Simulation summary

HISS run on Rb3LuBr6 (R-3) (remark: doubtful) finished: orientationally averaged effective hole mass (harmonic average) = 4.721 mₑ
LAK run on Cs2KIrBr6 (Fm-3m) finished: orientationally averaged effective hole mass (harmonic average) = 2.816 mₑ
HSE03 run on Ga3B2NP4 (R3m) (remark: doubtful: the gap is so narrow that the bands may be inverted) finished: orientationally averaged effective hole mass (harmonic average) = 0.294 mₑ
LDA run on CaAgInSe3 (Cm) (remark: doubtful: the gap is so narrow that the bands may be inverted) finished: orientationally averaged effective hole mass (harmonic average) = 0.746 mₑ
r2SCAN+rVV10 run on SrGe2Br6 (C2/m) finished: orientationally averaged effective hole mass (harmonic average) = 1.163 mₑ
r2SCAN run on Ca4Sn2Te3Se3 (C2/m) finished: orientationally averaged effective hole mass (harmonic average) = 0.392 mₑ, E_mix (ref. Ca2SnTe3 and Ca2SnSe3, both P-3m1) = 26.30 meV per atom
vdW-DF-cx run on In2Al2SbAs3 (Cm) (remark: doubtful: the gap is so narrow that the bands may be inverted) finished: orientationally averaged effective hole mass (harmonic average) = 0.082 mₑ
PBEsol run on CaAg2SiSTe3 (Cm) finished: orientationally averaged effective hole mass (harmonic average) = 0.430 mₑ, Hill-averaged shear modulus GH = 11.48 GPa, E_VRH = 31.21 GPa, Poisson's ratio νH in the Hill approximation = 0.360, vL (polycrystal) = 3.180 km s⁻¹
r2SCAN+SOC run on Mg2Cd4Se5Te (P3m1) finished: orientationally averaged effective hole mass (harmonic average) = 0.317 mₑ
r2SCAN+rVV10 run on K2Ca2IBr5 (P1) (remark: doubtful) finished: orientationally averaged effective hole mass (harmonic average) = 2.871 mₑ
TM run on SnHf2SiO8 (Immm) finished: orientationally averaged effective hole mass (harmonic average) = 1.587 mₑ
LDA run on Al4P3As (P-4m2) finished: orientationally averaged effective hole mass (harmonic average) = 0.326 mₑ
PBEsol run on Ga2Sc3N5 (R3m) finished: orientationally averaged effective hole mass (harmonic average) = 0.793 mₑ
PBEsol run on Fr2YInI6 (Fm-3m) finished: orientationally averaged effective hole mass (harmonic average) = 0.435 mₑ
BLYP run on AlNbO4 (F-43m) (remark: doubtful) finished: orientationally averaged effective hole mass (harmonic average) = 2.308 mₑ
PBEsol run on Li2ScRhO4 (P2/m) finished: orientationally averaged effective hole mass (harmonic average) = 1.957 mₑ, Hill-averaged shear modulus GH = 63.89 GPa, E_VRH = 163.6 GPa, Poisson's ratio νH in the Hill approximation = 0.281, vL (polycrystal) = 6.503 km s⁻¹
rVV10 run on CdSn2I4Br2 (C2/m) (remark: doubtful) finished: orientationally averaged effective hole mass (harmonic average) = 0.845 mₑ
r2SCAN+rVV10 run on Zn4TaNbN6 (C2) finished: orientationally averaged effective hole mass (harmonic average) = 0.733 mₑ
PBEsol run on Sc2AlN3 (Pmmm) (remark: doubtful: the gap is so narrow that the bands may be inverted) finished: orientationally averaged effective hole mass (harmonic average) = 0.286 mₑ
r2SCAN run on Ba2AlGa3Te8 (P-42m) finished: orientationally averaged effective hole mass (harmonic average) = 0.656 mₑ, ω_max(Γ) of the simulation cell = 323.5 cm^-1, E_mix (ref. BaAl2Te4 and BaGa2Te4, both P4/nbm) = 0.186 meV per atom
PBEsol run on GaBNP (P3m1), under biaxial strain of -2.4% in the (0001) plane finished: orientationally averaged effective hole mass (harmonic average) = 0.393 mₑ, E_strained − E_unstrained = 19.02 meV per atom, average in-plane stress (σxx + σyy)/2 (tensile > 0) = -11.20 GPa
LDA run on Al3InS4Se2 (Cm) (remark: doubtful) finished: orientationally averaged effective hole mass (harmonic average) = 2.029 mₑ
r2SCAN run on Ag2CaSnS4 (I-42m) (remark: doubtful) finished: orientationally averaged effective hole mass (harmonic average) = 0.785 mₑ
r2SCAN+SOC run on Cs2ZnSiTe4 (I-42m) finished: orientationally averaged effective hole mass (harmonic average) = 0.512 mₑ
r2SCAN run on Cd3ZnS3Te (Pm) finished: orientationally averaged effective hole mass (harmonic average) = 0.334 mₑ
BLYP run on CsKGaCl5 (Imm2) (remark: doubtful) finished: orientationally averaged effective hole mass (harmonic average) = 3.940 mₑ
PBEsol run on CdZn4Se4Te (Imm2) (remark: doubtful) finished: orientationally averaged effective hole mass (harmonic average) = 0.530 mₑ
v2-sregTM run on MgGeN2 (I-42d) finished: orientationally averaged effective hole mass (harmonic average) = 0.575 mₑ
LAK run on CsLiTeBr6 (P312) (remark: doubtful) finished: orientationally averaged effective hole mass (harmonic average) = 6.962 mₑ
LDA run on Zn5S4Se (R3m) finished: orientationally averaged effective hole mass (harmonic average) = 0.360 mₑ
PBEsol run on MgCd3S3Se (Cm) finished: orientationally averaged effective hole mass (harmonic average) = 0.333 mₑ, Hill-averaged shear modulus GH = 16.91 GPa, E_VRH = 46.20 GPa, Poisson's ratio νH in the Hill approximation = 0.366, vL (polycrystal) = 4.232 km s⁻¹, vt (polycrystal) = 1.947 km s⁻¹
HSE06 run on AlInGa2O4F4 (Amm2) (remark: doubtful) finished: orientationally averaged effective hole mass (harmonic average) = 3.015 mₑ